Computed values

SiO2 (amorphous, 4.1 surface OH per nm²), C atom (in C3H9HfNO; bonded to 3 H and N) of the adsorbed product of the step (O)2Hf(NEtMe)2* + H2O → (O)2Hf(NEtMe)(OH)* + HNEtMe (earlier: Hf(NEtMe)4 binds at O-H and loses NEtMe as HNEtMe, then the grafted group loses NEtMe as HNEtMe to another O-H), coverage 0.69 per nm² by r2SCAN on r2SCAN+rVV10 geometries (remark: one small patch, and a learned potential made the glass; the surface is metastable, as it has a lower form; the product may have lower forms) -> ground-state Bader charge of C 0.33 e, Bader atomic charge q(C) in the core-hole final state, hole charge counted -0.74 e, Bader electron gain ΔN of the adsorbate in response to core ionization (overestimates the transferred charge) 0.09
gaseous butanol (BuOH), C atom (bonded to 3 H and C), isolated molecule by r2SCAN on r2SCAN+rVV10 geometries -> ground-state Bader charge of C 0.09 e, Bader atomic charge q(C) in the core-hole final state, hole charge counted -1.07 e